Calculated properties

## NbCoZn2 (space group #216)
r2SCAN results
niobium 4d occupation number per atom: 5.0
centre of gravity of the occupied Nb 4d states with respect to the Fermi energy: -2.63 eV
cobalt 3d occupation number per atom: 7.9
centre of gravity of the occupied Co 3d states with respect to the Fermi energy: -2.15 eV
zinc 3d occupation number per atom: 9.9
centre of gravity of the occupied Zn 3d states with respect to the Fermi energy: -7.75 eV

## CeCl2F (space group #15)
r2SCAN+U results
fluorine 2p occupation number per atom: 5.4
fluorine 2p band centre (filled states only, valence band top at zero): -5.13 eV

## C12H13IN2O4 (space group #4)
r2SCAN+rVV10 results
nitrogen 2p occupation number per atom: 3.6
nitrogen 2p band centre (filled states only, valence band top at zero): -6.18 eV
iodine 5p occupation number per atom: 4.9
iodine 5p band centre (filled states only, valence band top at zero): -2.09 eV

## Ba2FeInO6 (space group #123)
r2SCAN+U results
indium 5p occupation number per atom: 0.7
centre of gravity of the occupied In 5p states with respect to the Fermi energy: -3.41 eV
oxygen 2p occupation number per atom: 5.1
centre of gravity of the occupied O 2p states with respect to the Fermi energy: -1.78 eV

## HfTi6In (space group #38)
r2SCAN results
indium 5p occupation number per atom: 2.8
centre of gravity of the occupied In 5p states with respect to the Fermi energy: -2.43 eV

## Ba2Au7As (space group #115)
r2SCAN results
arsenic 4p occupation number per atom: 3.9
centre of gravity of the occupied As 4p states with respect to the Fermi energy: -3.38 eV

## AcTc2O8Br (space group #12)
r2SCAN results
actinium 6d occupation number per atom: 1.0
actinium 6d band centre (filled states only, valence band top at zero): -3.15 eV
actinium 5f occupation number per atom: 0.4
actinium 5f band centre (filled states only, valence band top at zero): -2.48 eV
technetium 4d occupation number per atom: 4.2
technetium 4d band centre (filled states only, valence band top at zero): -5.29 eV

## CsAgFeF6 (space group Pnma)
r2SCAN+U results
cesium 5p occupation number per atom: 6.0
cesium 5p band centre (filled states only, valence band top at zero): -5.40 eV
silver 4d occupation number per atom: 9.3
silver 4d band centre (filled states only, valence band top at zero): -2.22 eV
iron 3d occupation number per atom: 5.5
iron 3d band centre (filled states only, valence band top at zero): -5.62 eV

## Zr4CoCu (space group P4/mcc)
r2SCAN results
zirconium 4d occupation number per atom: 3.1
centre of gravity of the occupied Zr 4d states with respect to the Fermi energy: -1.57 eV
cobalt 3d occupation number per atom: 7.9
centre of gravity of the occupied Co 3d states with respect to the Fermi energy: -1.99 eV
copper 3d occupation number per atom: 9.6
centre of gravity of the occupied Cu 3d states with respect to the Fermi energy: -3.64 eV

## Ba3S2 (space group #166)
r2SCAN+rVV10 results
barium 5p occupation number per atom: 6.0
centre of gravity of the occupied Ba 5p states with respect to the Fermi energy: -14.63 eV
sulfur 3p occupation number per atom: 5.5
centre of gravity of the occupied S 3p states with respect to the Fermi energy: -3.81 eV

## MgHf3Zr2N6 (space group #12)
r2SCAN results
hafnium 5d occupation number per atom: 2.2
centre of gravity of the occupied Hf 5d states with respect to the Fermi energy: -5.04 eV
zirconium 4d occupation number per atom: 2.5
centre of gravity of the occupied Zr 4d states with respect to the Fermi energy: -4.08 eV
nitrogen 2p occupation number per atom: 4.2
centre of gravity of the occupied N 2p states with respect to the Fermi energy: -5.24 eV

## Ca4Pd5As5 (space group Cmcm)
r2SCAN results
palladium 4d occupation number per atom: 9.4
centre of gravity of the occupied Pd 4d states with respect to the Fermi energy: -3.18 eV
arsenic 4s occupation number per atom: 1.7
centre of gravity of the occupied As 4s states with respect to the Fermi energy: -11.39 eV
arsenic 4p occupation number per atom: 4.1
centre of gravity of the occupied As 4p states with respect to the Fermi energy: -3.32 eV

## Dy3Cu4Ge4 (space group Immm)
r2SCAN results
dysprosium 5d occupation number per atom: 2.3
centre of gravity of the occupied Dy 5d states with respect to the Fermi energy: -2.79 eV
copper 3d occupation number per atom: 9.7
centre of gravity of the occupied Cu 3d states with respect to the Fermi energy: -3.31 eV
germanium 4s occupation number per atom: 1.4
centre of gravity of the occupied Ge 4s states with respect to the Fermi energy: -8.99 eV

## Nb2Ni2Rh (space group #127)
r2SCAN results
niobium 4d occupation number per atom: 4.3
centre of gravity of the occupied Nb 4d states with respect to the Fermi energy: -2.98 eV
nickel 3d occupation number per atom: 8.7
centre of gravity of the occupied Ni 3d states with respect to the Fermi energy: -2.87 eV
rhodium 4d occupation number per atom: 8.2
centre of gravity of the occupied Rh 4d states with respect to the Fermi energy: -2.93 eV

## Rb3La2PuSe6 (space group #12)
r2SCAN+rVV10 results
rubidium 4p occupation number per atom: 6.0
rubidium 4p band centre (filled states only, valence band top at zero): -11.12 eV
lanthanum 5d occupation number per atom: 1.7
lanthanum 4f occupation number per atom: 0.2
lanthanum 4f band centre (filled states only, valence band top at zero): -1.61 eV
plutonium 6d occupation number per atom: 2.0

## BaCrCoP2 (space group #119)
r2SCAN results
barium 5p occupation number per atom: 6.0
centre of gravity of the occupied Ba 5p states with respect to the Fermi energy: -13.85 eV
chromium 3d occupation number per atom: 5.2
centre of gravity of the occupied Cr 3d states with respect to the Fermi energy: -2.23 eV
cobalt 3d occupation number per atom: 7.9
centre of gravity of the occupied Co 3d states with respect to the Fermi energy: -1.95 eV